## dissociation of adsorbed Si₂H₆ into 2 SiH₃* on Si-terminated NbSi₂(10-12) precovered with 7.8 CH₃O nm⁻², slab area 1.53 × 10⁻¹⁴ cm² per cell
RPBE//rev-vdW-DF2 results
remark: the surface itself rearranges; an adsorbed state may be short-lived; it may split as it lands; the barrier may be too low, as DFT didn't follow the whole path; the reactant is unbound in this method, so this means little
transition-state energy relative to the adsorbed reactant: 3.80 eV